LAK ΔSCF on r2SCAN geometries run on amorphous Ga-Zn oxide (Ga:Zn = 1:2), Zn atom (with a share of the trapped electrons; neighbours O at 1.99, 2.02 and 2.03 Å; nearest metal Zn at 2.61 Å; 1.51 Å from the defect) at an O vacancy (charge 0; the missing O was bonded to 4 Zn; nearest metals Zn at 1.5 Å, Zn at 1.6 Å, Zn at 1.9 Å, Zn at 2.2 Å and Zn at 3.1 Å) (remark: not checked against measurements; a learned potential made the glass) finished: ΔEB(Zn 2p) with respect to the pristine-film Zn average = 0.17 eV